First-principles data

According to HSE06 on r²SCAN geometries, an O atom (bonded to 2 In and 1 Zn at 1.97 to 2.11 Å) in In-Ga-Zn oxide (amorphous, 3:1:2 metal atomic ratio) (quenched structure 7, no defects) (remark: such values missed their lab check; a learned potential made the glass) has a ¹⁷O quadrupolar coupling constant C_Q of 4.64 MHz.
According to RPBE on rescaled rev-vdW-DF2 geometries, near-surface O diffusion into the Si-terminated NbSi<sub>2</sub>(10-12) slab (weakest-bound atom of a 4.9 atoms/nm² O adlayer (5 per supercell), from its preferred adsorption site to its preferred subsurface site in the top 2.15 Å, others still adsorbed) (remark: not checked against measurements; a lower route may have been missed; the saddle leads to a state with another adatom moved) has a zero-point-exclusive overall barrier height of 2.00 eV.
At the LAK on r²SCAN geometries level, SnO2 (P42/mnm) with Hf on 6.25% of the Sn sites (1.7×10²¹ cm⁻³) (periodic array of neutral dopants, at the undoped r2SCAN lattice, no spin-orbit coupling) (remark: not checked against measurements) shows an electron–dopant coupling strength (RMS matrix element × cell volume, Δk = 0.82 Å⁻¹, 1.90 eV from the CB edge) of 46 eV Å³.
At the LAK on r²SCAN geometries level, an O atom (bonded to 1 In and 2 Zn; 1.56 Å from the defect) at interstitial H (charge -1; as a hydroxyl; nearest metals Ga at 2.4 Å, Ga at 2.5 Å, Zn at 2.5 Å, Zn at 2.7 Å and In at 2.9 Å) in low-density amorphous InGaZnO<sub>4</sub> (5.53 g/cm³) (remark: such values missed their lab check; a learned potential made the glass; metals trap two of the electrons, and in HSE06 such forms are almost never as stable as charge +1; includes a lasting rearrangement of the glass) shows a ¹⁷O quadrupolar coupling constant C_Q of 3.02 MHz.
According to HSE06 on r²SCAN geometries, a Ga atom (bonded to 5 O at 1.83 to 2.15 Å) (the lower in coupling of 2 such) in amorphous Ga<sub>2</sub>O<sub>3</sub> (quenched structure 2, no defects) (remark: such values missed their lab check; a learned potential made the glass) has a ⁷¹Ga quadrupole coupling constant (C_Q) of -22.1 MHz.
At the r²SCAN+rVV10 level, Zr(NEtMe)4 adsorbed on amorphous SiO2 with 4.1 OH per nm² (coverage 0.69 per nm², reacted: ZrC12H34N4 (with H2 from the surface, on O)) (remark: this method missed its lab check; one small patch, and a learned potential made the glass; the surface is metastable, as it has a lower form; other products may be lower) shows a reactive adsorption energy relative to the gas-phase molecule (negative = exothermic) of -3.42 eV.
At the PBEsol at r²SCAN's lattice level, B on Ga's site next to interstitial H in wurtzite GaN in P63mc (charge +1, Cs symmetry, local vibrational mode: the highest of 13, mainly a stretch of N-H) shows a harmonic vibrational frequency of 3375 cm^-1.
At the r2SCAN meta-GGA level, BTO in P4mm (tetragonal perovskite structure, in tension along [110], other stresses relaxed) (remark: in r2SCAN the structure is unstable, or nearly so, even before it's strained) shows a transverse strain along [001] at 45% tensile strain of -9.3 %, a transverse strain along [001] at 47.5% tensile strain of -9.3 %, a transverse strain along [001] at 50% tensile strain of -9.2 % and a transverse strain along [001] at 52.5% tensile strain of -9.1 %.